Simulation summary

Calculations on a gallium–nitrogen divacancy (V_Ga–V_N) in alpha-GaN (charge -1, spin 1/2, about C1 symmetry, nucleus: Ga with 4 N at 1.92 to 1.96 Å, 1.92 Å from the atom with the most spin, the higher in isotropic coupling's size of 2 such) with PBEsol on HSE06 geometries yield a nuclear quadrupole coupling constant (NQCC) of gallium-69 of 11.0 MHz and a Voronoi spin population of the atom of -0.001 electrons.
With r2SCAN+rVV10, we obtain for the reaction BH3(g) → BH2* + H* (dissociative adsorption; BH2 goes to the As atom and H to the Si atom) at the two atoms of one dimer (bare Si and bare As) on clean Si(001)-2×1 (2.36 nm² cell) (remark: the adsorbed state is at another site; the saddle may be that of another motion) a ΔZPE‡ (transition state minus adsorbed state) of -0.03 eV.
Calculations on As-site O (O_As) in ordered In0.75Al0.25As (P-43m, #215) (ordered compound, μ_i set to the pure elements) with r2SCAN+rVV10 with HSE06 band edges (remark: not checked against measurements) yield a defect formation energy E^f for a mid-gap Fermi level of -1.25 eV and a q minimizing the formation energy E_f(q) at E_F = E_g/2 above the VBM of 1 e.
With scalar-relativistic CCSD(T), we obtain for an isolated pair of neutral I and Pt atoms (lowest electronic state found, relative to the separate atoms) (remark: not checked against measurements; less sure, as one determinant describes the pair poorly) a potential energy of interaction with the atoms 0.6 Å apart of 2489.8 eV.